formula & symmetry & case & functional & remark & energy of substitution [eV] \\
\hline
wurtzite-stannite HgCu$_{2}$SiS$_{4}$ & - & Mn on the Si site (MnSi), 1 in 4 & HSE06 hybrid DFT & doubtful: the run may have ended in a false, metastable or unconverged electronic or spin state & 1.5 \\
Sc3PdAg3O8 & C2/m & Hg substituting for Ag (site 2 of 2), 1 in 6 & MACE-MPA-0 (machine-learned potential) & - & 0.1 \\
Sr$_{3}$Ga$_{3}$Ge$_{2}$TaO$_{14}$ & P321, #150 & Al on the Ge site (AlGe), 1 in 4 & TM & doubtful: it includes the strain energy of another functional's geometry & -0.4 \\
V2HfTa2C5 & R3m & Si substituting for C (next to 3 Hf and 3 Ta), 1 in 20 & DFT-LDA & doubtful: it includes the strain energy of another functional's geometry & 4.2 \\
CoMnGe & P6$_{3}$/mmc, #194 & Mo on the Co site (MoCo), 1 in 12 & SevenNet-0 (machine-learned potential) & - & 0.5 \\
chalcopyrite copper aluminium diselenide & I$\bar{4}$2d, #122 & Ni on the Cu site (NiCu), 1 in 16 & r2SCAN+rVV10 & doubtful: it includes the strain energy of another functional's geometry & 0.6 \\
SrTa4O11 & P6322 & Se substituting for O (site 2 of 3), 1 in 22 & optB86b-vdW & doubtful: it includes the strain energy of another functional's geometry & 5.3 \\
InSbSnS & R3m & Ga substituting for In, 1 in 8 & r2SCAN+SOC & doubtful: it includes the strain energy of another functional's geometry & 0.2 \\